Computed values

When MgZn5Se6 in P3m1 is calculated with GGA-PBE, the calculated Eg is 1.55 eV.
We ran GGA-PBEsol on Ga2AlPAs2 in I-4m2 (-2.4% biaxial strain in the (100) plane) and found that its lowest optical phonon frequency at Γ (imaginary shown as negative) is 75.56 cm⁻¹.